DFT results

Task: estimate the r²SCAN result for the (10-10) surface plane of GaIn2AgSc4 (space group R-3m) (slab thickness = 4.2 Å).
Answer: near-Fermi-level density of states (DOS, window half-width ≈ 0.2 eV) 0.948 states/eV per atom

Task: estimate the HSE06 result for the (11-20) surface plane of Ta3C2 (space group R-3m) (slab thickness = 6.2 Å).
Answer: near-Fermi-level density of states (DOS, window half-width ≈ 0.2 eV) 0.530 states/eV per atom

Task: estimate the HISS result for AgScY2 (space group P4/mmm).
Answer: near-Fermi-level density of states (DOS, window half-width ≈ 0.2 eV) 1.001 states/eV per atom and ⟨vF⟩ 2.823 10⁵ m/s

Task: estimate the r²SCAN+SOC result for the (100) surface plane of VTa3Hf2C6 (space group C2/m) (slab thickness = 9.4 Å).
Answer: near-Fermi-level density of states (DOS, window half-width ≈ 0.2 eV) 0.419 states/eV per atom

Q: What does HSE06 give for the (10-11) surface plane of Pt6CaB2 (space group P6/mmm) (slab thickness = 7.2 Å)?
A: The near-Fermi-level density of states (DOS, window half-width ≈ 0.2 eV) is 0.383 states/eV per atom.

Task: estimate the PBEsol result for the (111) surface plane of InTi3 (space group Pm-3m) (slab thickness = 9.5 Å).
Answer: near-Fermi-level density of states (DOS, window half-width ≈ 0.2 eV) 1.642 states/eV per atom

Q: What does rev-vdW-DF2 give for the (11-20) surface of WTiSi2C4 (space group P3m1) (7.9 Å film)?
A: The near-Fermi-level density of states (DOS, window half-width ≈ 0.2 eV) is 0.288 states/eV per atom.

Q: What does r²SCAN give for the (101) surface plane of CuPd2 (space group I4/mmm) (slab thickness = 13.2 Å)?
A: The near-Fermi-level density of states (DOS, window half-width ≈ 0.2 eV) is 1.158 states/eV per atom.

Task: estimate the rev-vdW-DF2 result for the (0001) surface plane of AlTaSi (space group P3212) (slab thickness = 11.2 Å).
Answer: near-Fermi-level density of states (DOS, window half-width ≈ 0.2 eV) 0.510 states/eV per atom

Task: estimate the r²SCAN result for the (110) surface plane of IrMn3Si (space group P213) (slab thickness = 8.8 Å).
Answer: near-Fermi-level density of states (DOS, window half-width ≈ 0.2 eV) 0.504 states/eV per atom, electron spin polarization in an energy window around EF -15.25 % and highest spin magnetic moment among all atomic sites 4.197 Bohr magnetons

Task: estimate the PBEsol result for Fe2PrSi2 (space group I4/mmm).
Answer: near-Fermi-level density of states (DOS, window half-width ≈ 0.2 eV) 1.288 states/eV per atom, electron spin polarization in an energy window around EF 53.41 % and highest spin magnetic moment among all atomic sites 1.841 Bohr magnetons

Q: What does HSE03 give for the (010) surface plane of PtNbGe (space group P21/m) (slab thickness = 3.9 Å)?
A: The near-Fermi-level density of states (DOS, window half-width ≈ 0.2 eV) is 0.539 states/eV per atom.

Q: What does vdW-DF2 give for the (110) surface plane of In4CuY5 (space group P4/mmm) (slab thickness = 7.4 Å)?
A: The near-Fermi-level density of states (DOS, window half-width ≈ 0.2 eV) is 0.929 states/eV per atom.

Task: estimate the HSE06 result for a (100) slab of Pd8MnV2 (with a thickness of about 13 Å, orientation given in the ordered crystal's own axes).
Answer: near-Fermi-level density of states (DOS, window half-width ≈ 0.2 eV) 0.298 states/eV per atom, electron spin polarization in an energy window around EF 14.02 % and highest spin magnetic moment among all atomic sites 4.472 Bohr magnetons

Task: estimate the SG4 result for the (001) surface plane of Rh8ZrSb2 (space group Immm) (slab thickness = 6.1 Å).
Answer: near-Fermi-level density of states (DOS, window half-width ≈ 0.2 eV) 1.357 states/eV per atom

Q: What does r²SCAN give for the (100) surface plane of Sn2InAu8 (space group C2/m) (slab thickness = 7.4 Å)?
A: The near-Fermi-level density of states (DOS, window half-width ≈ 0.2 eV) is 0.370 states/eV per atom.

Q: What does PBEsol give for CaScBi2 (space group R-3m)?
A: The near-Fermi-level density of states (DOS, window half-width ≈ 0.2 eV) is 0.484 states/eV per atom, the ⟨vF⟩ is 5.001 10⁵ m/s, the elastic tensor component C11 is 54.52 GPa, the elastic tensor component C12 is 33.45 GPa, the elastic tensor component C13 is 45.83 GPa and the elastic tensor component C33 is 58.36 GPa.

Q: What does LDA give for a (100) slab of PtCoSr2O6 (approximately 8 Å thick, with Se on the outermost O sites)?
A: The near-Fermi-level density of states (DOS, window half-width ≈ 0.2 eV) is 0.730 states/eV per atom, the electron spin polarization in an energy window around EF is -20.83 % and the highest spin magnetic moment among all atomic sites is 2.252 Bohr magnetons.

Q: What does LDA give for the (11-20) surface of Zr4AlC2Sb (space group P-6m2) (5.0 Å film)?
A: The near-Fermi-level density of states (DOS, window half-width ≈ 0.2 eV) is 0.657 states/eV per atom.

Q: What does WC give for the (11-20) surface of Ag6Cu (space group R-3m) (5.7 Å film)?
A: The near-Fermi-level density of states (DOS, window half-width ≈ 0.2 eV) is 0.338 states/eV per atom.

Q: What does LDA give for Os2PuSi2 (space group I4/mmm)?
A: The near-Fermi-level density of states (DOS, window half-width ≈ 0.2 eV) is 2.143 states/eV per atom, the electron spin polarization in an energy window around EF is 74.03 % and the highest spin magnetic moment among all atomic sites is 4.703 Bohr magnetons.

Q: What does rev-vdW-DF2 give for the (11-20) surface plane of Sn2Pd4MgSr (space group R-3m) (slab thickness = 11.3 Å) (remark: doubtful)?
A: The near-Fermi-level density of states (DOS, window half-width ≈ 0.2 eV) is 0.480 states/eV per atom.

Task: estimate the r²SCAN+rVV10 result for a two-dimensional crystal of 1T'-tungsten ditelluride (space group P21/m) (2-layer slab).
Answer: near-Fermi-level density of states (DOS, window half-width ≈ 0.2 eV) 0.147 states/eV per atom

Q: What does LDA give for a sheet of SiTe (space group P-3m1) (4 layers)?
A: The near-Fermi-level density of states (DOS, window half-width ≈ 0.2 eV) is 0.111 states/eV per atom.

Q: What does HISS give for a (001) slab of AlCuV (approximately 8 Å thick, with Ag on the outermost Cu sites)?
A: The near-Fermi-level density of states (DOS, window half-width ≈ 0.2 eV) is 0.458 states/eV per atom.

Q: What does HSEsol give for the (10-10) surface of V2W (space group P-3m1) (14.7 Å film)?
A: The near-Fermi-level density of states (DOS, window half-width ≈ 0.2 eV) is 0.877 states/eV per atom.

Task: estimate the r²SCAN result for the (001) surface plane of NiMoB2 (space group Pnma) (slab thickness = 4.5 Å).
Answer: near-Fermi-level density of states (DOS, window half-width ≈ 0.2 eV) 0.538 states/eV per atom

Q: What does r²SCAN+rVV10 give for the (100) surface plane of PtCaBa (space group P4/nmm) (slab thickness = 11.8 Å)?
A: The near-Fermi-level density of states (DOS, window half-width ≈ 0.2 eV) is 0.537 states/eV per atom.

Q: What does mBEEF give for Cr2Ti2C3 (space group C2/m) (remark: doubtful: the cells may be in different spin or electronic states, so their differences needn't come from the stated change)?
A: The near-Fermi-level density of states (DOS, window half-width ≈ 0.2 eV) is 0.647 states/eV per atom.

Task: estimate the BEEF-vdW result for the (0001) surface plane of Zn2Pt3 (space group R-3m) (slab thickness = 10.6 Å).
Answer: near-Fermi-level density of states (DOS, window half-width ≈ 0.2 eV) 0.514 states/eV per atom

Task: estimate the r²SCAN+rVV10 result for W3Fe (space group Fm-3m).
Answer: near-Fermi-level density of states (DOS, window half-width ≈ 0.2 eV) 0.524 states/eV per atom, ⟨vF⟩ 3.406 10⁵ m/s, electron spin polarization in an energy window around EF 18.97 % and highest spin magnetic moment among all atomic sites 2.438 Bohr magnetons

Task: estimate the PBEsol result for the (100) surface plane of Ru2V5 (space group C2/m) (slab thickness = 4.6 Å).
Answer: near-Fermi-level density of states (DOS, window half-width ≈ 0.2 eV) 1.513 states/eV per atom